Simulation summary

## α-cristobalite SiO2 (101) with silanol number α_OH = 4.9 nm⁻² (single silanols), C atom (in C4H11N2, which has no bond to the surface; bonded to 3 H and C) of reacted N,N'-dimethylacetamidine (turned into C4H11N2 (with H from the slab, with no bond to the surface)), coverage 0.61 per nm²
r2SCAN ΔSCF on r2SCAN+rVV10 geometries results
remark: not checked against measurements; other products may be lower
core-level C 1s binding-energy shift (relative to C bonded to 3 H and C in gaseous HMe-amd): 0.73 eV
initial-state part of the C 1s shift (relative to C bonded to 3 H and C in gaseous HMe-amd): 1.36 eV
final-state (screening) part of the C 1s shift (relative to C bonded to 3 H and C in gaseous HMe-amd): -0.63 eV